[r²SCAN] Fe₉Nb₂Ni₃P₇ in P6̄, no. 174: D_calc = 7.44 g/cm^3, decomposition energy ΔE_d (compound minus competing phases) = 11 meV/atom, E_coh = 4.90 eV per atom, density of states at the Fermi energy = 0.28 per eV per atom
[r²SCAN] FeCo2B in Pnma, (011) surface: electron work function = 4.45 eV
[r²SCAN] As₃Be₂Ge₂P (111̄) surface in C2, no. 5: surface energy = 0.96 J m⁻²
[RPBE] Sr3Ni4 in P31m, (0001) surface: RPBE ΔE_ads(*H) = -0.65 eV, RPBE E_ad(CO) = -0.54 eV, difference in adsorption energy (H minus CO) calculated with the RPBE functional = -0.10 eV